| Compound | Symmetry | Functional | Remark | Result |
|---|---|---|---|---|
| Ca5In4Ge | No. 123 | r²SCAN | - | λ_dip (reflectance) 480 nm; reflectance at the dip 50 % |
| ScZr2In | No. 139 | r²SCAN | - | unscreened intraband plasma energy 3.36 eV; lowest bare plasma energy over all polarisations 2.19 eV; lowest volume plasmon energy Ep 15.03 eV; quasi-static Q_LSPR (−ε1/ε2) at 633 nm 0.11; total solar absorptance of an opaque surface 41 %; luminous transmittance T_lum for a 10 nm thin film 22 % |
| YPd2Cu3 | No. 191 | r²SCAN | - | bulk elastic modulus 135 GPa |
| SnVO4 | Cmmm | r2SCAN+U | - | effective electron mass in the a direction 1.3 m_e; me* along c 3.4 m_e; me*[010] 16 m_e |
| Cm2SBr4 | No. 15 | r2SCAN+rVV10 | - | E_hull 7 meV per atom; atomization energy per atom 4.58 eV per atom; mass density 7.39 g/cc; M_tot 0.00 μB per formula unit; ΔHf (incl. SOC) -2.080 eV per atom |
| NaVCl2F4 | No. 12 | HSE | - | computed direct gap Eg^dir 2.63 eV; computed fundamental gap including spin–orbit effects 2.63 eV |
| CaIrCuSi2 | No. 119 | r²SCAN | - | unscreened plasma frequency 5.05 eV; r.m.s. Fermi speed 6.48 ×10⁵ m/s; figure of merit ρ0λ 13.1 ×10⁻¹⁶ Ω m²; plasma frequency along the direction where it is lowest 4.79 eV; maximum plasma frequency 5.18 eV; best-axis ρλ 12.5 ×10⁻¹⁶ Ω m² |
| K3Ca2HfO6 | No. 12 | r²SCAN | - | DOS at EF with SOC 0.72 per eV per atom; E_coh with spin-orbit coupling 5.07 eV per atom |
| HfCu2Zn3 | No. 194 | r²SCAN | - | G 49.9 GPa; Young's modulus (Y) 132 GPa; Poisson ratio (ν) 0.33; mass density 9.63 g/cc; incompressibility K 126 GPa; AU 0.01 |
| CsCl-type RhIn | Pm-3m | r²SCAN | - | interband contribution to ε2 at 3 eV 11; interband contribution to ε2 at 5 eV 12 |
| SrNiF4 | No. 14 | r2SCAN+U | - | enthalpy of formation -3.26 eV per atom |
| LiRa2AtO6 | No. 225 | r2SCAN shifted to the HSE06 gap | - | static index of refraction (electronic only) 2.01; high-frequency dielectric constant ε∞ 4.02; n(589 nm) 2.09; direct absorption onset at α = 1 μm⁻¹ 2.83 eV; computed optical absorption onset relative to Eg 0.48 eV; direct absorption onset at α = 10 μm⁻¹ 3.32 eV |
| Y5Ir2Te2 | No. 64 | r2SCAN+rVV10 | - | net spin moment 0.11 μB per atom |
| Ba3Pa2As2O5 | No. 139 | r²SCAN | - | conduction-band effective mass 17.00 m_e |
| Ti3PdPt2Zn2Al | Amm2 | r²SCAN | - | average QTAIM charge of Ti 1.39 e; average QTAIM charge of Pd -1.65 e; average QTAIM charge of Pt -1.97 e; average QTAIM charge of Zn -0.06 e; average QTAIM charge of Al 1.53 e |
| Rb2MgPo2 | No. 72 | r2SCAN+rVV10 | - | electron effective mass for density of states calculations 0.20 m_e; effective density of states in the conduction band at 300 K 2.2e+18 cm⁻³; energy separation to the next conduction band 1.43 eV; effective mass (holes) 1.7 m_e; valence band DOS mass 2.1 m_e; effective density of states at the valence band edge at 300 K 7.4e+19 cm⁻³ |
| Ca2Cu3In5 | Cmc21 | r²SCAN | - | unscreened plasma frequency 3.92 eV; r.m.s. Fermi speed 5.76 ×10⁵ m/s; figure of merit ρ0λ 19.9 ×10⁻¹⁶ Ω m²; plasma frequency along the direction where it is lowest 2.58 eV; maximum plasma frequency 4.88 eV; best-axis ρλ 13.8 ×10⁻¹⁶ Ω m² |
| Tl2Y2PaS6 | No. 12 | r2SCAN+rVV10 | - | normalized first moment of the occupied Pa 5f projected density of states about the VBM -1.32 eV; S 3p orbital occupancy per atom 4.6; normalized first moment of the occupied S 3p projected density of states about the VBM -3.61 eV |
| HfIrPtCu | No. 47 | r²SCAN | - | interband contribution to ε2 at 3 eV 25; interband contribution to ε2 at 5 eV 11 |
| Ba3Ti3O8 | P-1 | r2SCAN+U | - | energy separation to the next valence band of the same spin 0.38 eV |
| thulium formate (Tm(HCO2)3) | No. 160 | r²SCAN | 4f levels left out | computed energy gap 4.49 eV |
| Pd6Cu2Si | P42/mnm | r²SCAN | - | enthalpy of formation -0.33 eV per atom |
| Ca2ZrPt4Ga3 | No. 115 | r²SCAN | metallic, and in good metals electrons carry most of the heat | Pugh ratio (K/G) 3.46; longitudinal elastic wave velocity (vl) 4.05 km/s; shear-wave speed cs 1.85 km/s; vm 2.08 km/s; T_Debye 231 K; glass limit of κ_lat 0.60 W m⁻¹ K⁻¹ |
| K3CeP2S8 | P21/c | HSE | - | computed energy gap 3.45 eV |
| Co2Fe3P6TeO24 | No. 1 | r2SCAN+U | - | C44 52.7 GPa; C55 50.2 GPa; C66 53.6 GPa; C14 -1.0 GPa; C15 -7.7 GPa; C16 -10.2 GPa |
| ZrPt2Au | No. 139 | r²SCAN | - | DOS at EF with SOC 0.31 per eV per atom |
| HfRuPtCu | No. 47 | r²SCAN | - | ε1 at 633 nm 15; imaginary part of the relative permittivity at 633 nm 28 |
| AgTaO2(SeO3) | Pbcm | HSE | - | computed direct gap Eg^dir 3.63 eV; computed fundamental gap including spin–orbit effects 3.55 eV; computed lowest direct bandgap including spin-orbit interaction 3.55 eV |
| Ti2CoPt | No. 10 | r²SCAN | - | C11 287 GPa; C12 129 GPa; C13 147 GPa; C22 235 GPa; C23 107 GPa; C33 259 GPa |
| SrNdAgS3 | No. 12 | r²SCAN | - | volume per atom 24.5 Å^3/atom |
| TaNb2Ru3 | Pmma | r²SCAN | - | shortest Ta–Ru distance 2.62 angstrom; distance between nearest niobium atoms 2.69 angstrom |
| MgRh2Ge | Fm-3m | r²SCAN | - | interband contribution to ε2 at 3 eV 13; interband contribution to ε2 at 5 eV 7.6 |